Computed values

formula; case; theory; remark; lg of the substrate-to-substrate uptake rate ratio, Ru(0001) divided by SiO2, T = 150 °C; lg of the substrate-to-substrate uptake rate ratio, Ru(0001) divided by SiO2, T = 250 °C
pair of bare Ru(0001) and, as its reference, amorphous SiO2 with 4.1 OH/nm²; "initial uptake of tricarbonyl(1,3-cyclohexadiene)ruthenium after the inhibitor butylphosphonic acid (100 Pa; a full layer wherever it stays), precursor pressure at the surface 10 Pa"; transition-state theory on r2SCAN+rVV10 (no better than guessing on published processes); "this method missed its lab check on sticking probabilities; first steps on ideal surfaces, not a film's selectivity; one patch of a glass that a learned potential made; the slab has a lower form; this approach missed its lab check on selectivity; uptake on Ru(0001) is rough; uptake on SiO2 is rough"; -59.5; -48.9